Simulation summary

Calculations on a Zn atom (bonded to 4 O; 2.46 Å from the defect) at interstitial H (charge -1; as H on metal; nearest metals Zn at 1.6 Å, In at 1.9 Å, Zn at 2.4 Å, Zn at 2.5 Å and Ga at 2.9 Å) in amorphous indium gallium zinc oxide with an atomic ratio of In:Ga:Zn = 2:1:3 with DFT-r2SCAN (remark: not checked against measurements; a learned potential made the glass; usually not the lowest form at this charge; without the cell's charged background, about 0.2 eV higher per unit of positive charge; with the core hole its sign may differ) yield an initial-state contribution to the Zn 1s binding energy shift from the average over Zn atoms in the defect-free film of 0.15 eV and a ΔEB(Zn 1s, initial state) with respect to the same site in the defect-free cell of 0.02 eV.

With DFT-r2SCAN, we obtain for a Zn atom (bonded to 4 O; 2.60 Å from the defect) at interstitial H (charge -1; as a hydroxyl; nearest metals Zn at 2.5 Å, Zn at 2.6 Å, Zn at 2.6 Å, In at 2.7 Å and In at 2.8 Å) in a-InZnO (In:Zn = 2:1) (remark: not checked against measurements; a learned potential made the glass; it may ionize in a larger cell; metals trap two of the electrons, and in HSE06 such forms are almost never as stable as charge +1; without the cell's charged background, about 0.2 eV higher per unit of positive charge; with the core hole its sign may differ) an initial-state contribution to the Zn 1s binding energy shift from the average over Zn atoms in the defect-free film of 0.45 eV and a ΔEB(Zn 1s, initial state) with respect to the same site in the defect-free cell of 0.04 eV.

With DFT-r2SCAN, we obtain for a Zn atom (bonded to 5 O; to 4 O without the defect; 2.69 Å from the defect) at interstitial H (charge -1; as a hydroxyl; nearest metals Ga at 2.3 Å, Zn at 2.4 Å, Zn at 2.6 Å, Zn at 2.7 Å and Zn at 3.0 Å) in a-GaZnO (Ga:Zn = 1:2) (remark: not checked against measurements; a learned potential made the glass; metals trap two of the electrons, and in HSE06 such forms are almost never as stable as charge +1; includes a lasting rearrangement of the glass; without the cell's charged background, about 0.2 eV higher per unit of positive charge; with the core hole its sign may differ) an initial-state contribution to the Zn 1s binding energy shift from the average over Zn atoms in the defect-free film of 0.07 eV and a ΔEB(Zn 1s, initial state) with respect to the same site in the defect-free cell of 0.08 eV.

Calculations on a Zn atom (bonded to 3 O; to 4 O without the defect; 1.55 Å from the defect) at an O vacancy with one H 3.6 Å away (charge -1; as H on metal; the missing O was bonded to 4 Zn; the metals nearest to the vacant site are Zn at 1.6 Å, In at 1.6 Å, Zn at 1.9 Å, Zn at 3.3 Å and Zn at 3.5 Å) in amorphous indium gallium zinc oxide with an atomic ratio of In:Ga:Zn = 1:3:6 with DFT-r2SCAN (remark: not checked against measurements; a learned potential made the glass; metals trap two of the electrons, and in HSE06 such forms are almost never as stable as charge +1; without the cell's charged background, about 0.2 eV higher per unit of positive charge; with the core hole its sign may differ) yield an initial-state contribution to the Zn 1s binding energy shift from the average over Zn atoms in the defect-free film of 0.71 eV and a ΔEB(Zn 1s, initial state) with respect to the same site in the defect-free cell of 0.99 eV.

With DFT-r2SCAN, we obtain for a Zn atom (bonded to 4 O; 2.23 Å from the defect) at interstitial H (charge -1; as a hydroxyl; nearest metals Zn at 2.2 Å, Ga at 2.5 Å, Zn at 2.5 Å, Zn at 2.7 Å and Ga at 3.0 Å) in a-GaZnO (Ga:Zn = 1:1) (remark: not checked against measurements; a learned potential made the glass; metals trap two of the electrons; without the cell's charged background, about 0.2 eV higher per unit of positive charge; with the core hole its sign may differ) an initial-state contribution to the Zn 1s binding energy shift from the average over Zn atoms in the defect-free film of 0.03 eV and a ΔEB(Zn 1s, initial state) with respect to the same site in the defect-free cell of -0.39 eV.

With DFT-r2SCAN, we obtain for a Zn atom (neighbours O at 1.87, 2.00 and 2.31 Å; H at 1.54 Å; nearest metal Ga at 2.82 Å; 1.54 Å from the defect) at interstitial H (charge -1; as H on metal; nearest metals Zn at 1.5 Å, Zn at 2.0 Å, Zn at 2.7 Å, Zn at 2.8 Å and Zn at 3.0 Å) in a-GaZnO (Ga:Zn = 1:5) (remark: not checked against measurements; a learned potential made the glass; usually not the lowest form at this charge; without the cell's charged background, about 0.2 eV higher per unit of positive charge; with the core hole its sign may differ) an initial-state contribution to the Zn 1s binding energy shift from the average over Zn atoms in the defect-free film of 0.54 eV and a ΔEB(Zn 1s, initial state) with respect to the same site in the defect-free cell of -0.14 eV.

With DFT-r2SCAN, we obtain for a Zn atom (neighbours O at 1.96, 1.99 and 2.04 Å; H at 1.60 Å; nearest metal In at 3.06 Å; 1.6 Å from the defect) at an O vacancy holding one H (charge -1; as H on metal; the missing O was bonded to 2 In and 2 Zn; nearest metals Zn at 1.7 Å, In at 2.2 Å, Zn at 2.3 Å, In at 2.6 Å and Zn at 3.7 Å) in amorphous In-Ga-Zn oxide (In:Ga:Zn = 3:1:1) (remark: not checked against measurements; a learned potential made the glass; it may ionize in a larger cell; metals trap two of the electrons, and in HSE06 such forms are almost never as stable as charge +1; without the cell's charged background, about 0.2 eV higher per unit of positive charge; with the core hole its sign may differ) an initial-state contribution to the Zn 1s binding energy shift from the average over Zn atoms in the defect-free film of 0.17 eV and a ΔEB(Zn 1s, initial state) with respect to the same site in the defect-free cell of -0.06 eV.

With DFT-r2SCAN, we obtain for a Zn atom (bonded to 4 O; 1.70 Å from the defect) at an O vacancy (charge +2; the missing O was bonded to 4 Zn; nearest metals Zn at 1.7 Å, Zn at 2.4 Å, Zn at 2.7 Å, Zn at 2.9 Å and In at 3.1 Å) in a-InZnO (In:Zn = 1:5) (remark: not checked against measurements; a learned potential made the glass; includes a lasting rearrangement of the glass; without the cell's charged background, about 0.2 eV higher per unit of positive charge; with the core hole its sign may differ) an initial-state contribution to the Zn 1s binding energy shift from the average over Zn atoms in the defect-free film of 0.39 eV and a ΔEB(Zn 1s, initial state) with respect to the same site in the defect-free cell of 0.57 eV.

With DFT-r2SCAN, we obtain for a Zn atom (bonded to 4 O; 3.44 Å from the defect) at an O vacancy with one H 2.4 Å away (charge -1; as H on metal; the missing O was bonded to 1 In and 2 Zn; the metals nearest to the vacant site are Zn at 1.5 Å, Zn at 1.6 Å, In at 2.4 Å, Zn at 2.8 Å and Zn at 2.9 Å) in amorphous indium gallium zinc oxide with an atomic ratio of In:Ga:Zn = 5:1:6 (remark: not checked against measurements; a learned potential made the glass; it may ionize in a larger cell; metals trap two of the electrons, and in HSE06 such forms are almost never as stable as charge +1; without the cell's charged background, about 0.2 eV higher per unit of positive charge; with the core hole its sign may differ) an initial-state contribution to the Zn 1s binding energy shift from the average over Zn atoms in the defect-free film of -0.18 eV and a ΔEB(Zn 1s, initial state) with respect to the same site in the defect-free cell of -0.14 eV.

With DFT-r2SCAN, we obtain for a Zn atom (bonded to 4 O and 1 H; to 4 O without the defect; 1.78 Å from the defect) at an O vacancy holding one H (charge +1; as H on metal; the missing O was bonded to 1 In and 3 Zn; nearest metals Zn at 1.8 Å, Zn at 2.0 Å, In at 2.4 Å, Zn at 2.5 Å and Zn at 3.0 Å) in amorphous In-Zn oxide (In:Zn = 1:3) (remark: not checked against measurements; a learned potential made the glass; without the cell's charged background, about 0.2 eV higher per unit of positive charge; with the core hole its sign may differ) an initial-state contribution to the Zn 1s binding energy shift from the average over Zn atoms in the defect-free film of 0.37 eV and a ΔEB(Zn 1s, initial state) with respect to the same site in the defect-free cell of 0.75 eV.

With DFT-r2SCAN, we obtain for a Zn atom (bonded to 5 O; 2.60 Å from the defect) at an O vacancy holding one H (charge +1; as H on metal; the missing O was bonded to 3 Ga and 1 Zn; nearest metals Ga at 1.8 Å, Ga at 2.0 Å, Ga at 2.4 Å, Zn at 2.6 Å and Ga at 3.6 Å) in amorphous indium gallium zinc oxide with an atomic ratio of In:Ga:Zn = 1:4:1 (remark: not checked against measurements; a learned potential made the glass; without the cell's charged background, about 0.2 eV higher per unit of positive charge; with the core hole its sign may differ) an initial-state contribution to the Zn 1s binding energy shift from the average over Zn atoms in the defect-free film of 0.49 eV and a ΔEB(Zn 1s, initial state) with respect to the same site in the defect-free cell of 0.19 eV.

With DFT-r2SCAN, we obtain for a Zn atom (bonded to 4 O; 3.48 Å from the defect) at an O vacancy (charge 0; the missing O was bonded to 1 In and 2 Zn; nearest metals Zn at 1.6 Å, Zn at 1.7 Å, In at 1.8 Å, Zn at 2.8 Å and In at 3.0 Å) in amorphous indium gallium zinc oxide with an atomic ratio of In:Ga:Zn = 1:1:4 (remark: not checked against measurements; a learned potential made the glass; with the core hole its sign may differ) an initial-state contribution to the Zn 1s binding energy shift from the average over Zn atoms in the defect-free film of -0.53 eV and a ΔEB(Zn 1s, initial state) with respect to the same site in the defect-free cell of -0.05 eV.

With DFT-r2SCAN, we obtain for a Zn atom (bonded to 4 O; 3.87 Å from the defect) at an O vacancy holding two H (charge 0; as one H on metal and a hydroxyl; the missing O was bonded to 3 In; nearest metals In at 2.0 Å, In at 2.2 Å, In at 2.3 Å, Zn at 3.0 Å and In at 3.2 Å) in amorphous InGaZnO4 (remark: not checked against measurements; a learned potential made the glass; includes a lasting rearrangement of the glass; with the core hole its sign may differ) an initial-state contribution to the Zn 1s binding energy shift from the average over Zn atoms in the defect-free film of 0.16 eV and a ΔEB(Zn 1s, initial state) with respect to the same site in the defect-free cell of 0.11 eV.

Calculations on a Zn atom (with a share of the trapped electrons; neighbours O at 2.03, 2.06 and 2.44 Å; nearest metal Ga at 2.43 Å; 1.74 Å from the defect) at an O vacancy (charge 0; the missing O was bonded to 2 Ga and 1 Zn; nearest metals Ga at 1.7 Å, Zn at 1.7 Å, Ga at 2.4 Å, Ga at 3.2 Å and Ga at 3.5 Å) in a-GaZnO (Ga:Zn = 2:1) with DFT-r2SCAN (remark: not checked against measurements; a learned potential made the glass; with the core hole its sign may differ) yield an initial-state contribution to the Zn 1s binding energy shift from the average over Zn atoms in the defect-free film of 0.85 eV and a ΔEB(Zn 1s, initial state) with respect to the same site in the defect-free cell of 0.44 eV.

Calculations on a Zn atom (bonded to 4 O; 3.79 Å from the defect) at interstitial H (charge +1; as a hydroxyl; nearest metals Zn at 2.3 Å, Zn at 2.4 Å, Zn at 2.5 Å, In at 2.6 Å and Zn at 2.7 Å) in a-InZnO (In:Zn = 1:2) with DFT-r2SCAN (remark: not checked against measurements; a learned potential made the glass; includes a lasting rearrangement of the glass; without the cell's charged background, about 0.2 eV higher per unit of positive charge; with the core hole its sign may differ) yield an initial-state contribution to the Zn 1s binding energy shift from the average over Zn atoms in the defect-free film of 0.02 eV and a ΔEB(Zn 1s, initial state) with respect to the same site in the defect-free cell of 0.07 eV.